DFT results

F-covered monoclinic ZrO2(-111), 18.0 F atoms/nm², reaction Zr* + 4 F* + SiCl4(g) → Zr vacancy + ZrF3Cl(g) + SiFCl3(g) at a top Zr atom (originally bonded to 6 F; already out on the surface, 6.4 Å from its lattice site), in a rebuilt form of the surface, 1.33 nm² cell | RPBE//r2SCAN+rVV10 (remark: r2SCAN+rVV10 missed its lab check on which materials etch; the surface has many rebuilt forms, and lower ones may exist; the surface is metastable, as it has a lower form) | ΔE_rxn per atom removed (overall reaction): 0.67 eV